{"compound": "Cu₂NiIr", "space_group": "C2/m", "system": "(100) plane strained biaxially by -1%", "method": "PET-OMat-S (machine-learned potential)", "V/N [Å^3/atom]": 12.2}
{"compound": "C₅H₅BrClN", "space_group": "Pca2₁", "system": "external pressure of 1 GPa", "method": "HISS", "calculated direct gap E_g,dir [eV]": 4.551}
{"compound": "PtNiCa₂O₆", "space_group": "P-3m1", "method": "DFT (PBEsol)", "remark": "doubtful", "mean electronic dielectric constant ε_∞": 6.382, "orientationally averaged refractive index in the long-wavelength limit": 2.526}
{"compound": "C12H14N4O6Zn", "space_group": "P-1", "system": "at 1 GPa", "method": "r²SCAN+D3(BJ)", "largest Zn–ligand distance in the first coordination shell [Å]": 2.107, "change in cell volume [%]": -5.881}
{"compound": "SnAu₄GeSb₂", "space_group": "Cmmm", "method": "DFT (r2SCAN)", "electronic DOS in a window of about ±0.4 eV centered on the Fermi energy [states/eV per atom]": 0.413}
{"compound": "Mo₂Mn₅", "space_group": "I4/mmm", "method": "HSE03", "electronic DOS in a window of about ±0.2 eV centered on the Fermi energy [states/eV per atom]": 0.656, "spin polarization near the Fermi level [%]": -8.10, "largest atomic spin magnetic moment [μ_B]": 4.318}
{"compound": "Sn₂Pb₅Se₂Te₅", "space_group": "R3m", "method": "hybrid DFT (HSE06)", "calculated E_g [eV]": 0.74}
{"compound": "C₁₄H₁₄N₄O₄", "space_group": "P-1", "method": "rVV10", "lowest optical-branch frequency at the BZ center (negative for an imaginary mode) [cm-1]": 64.04}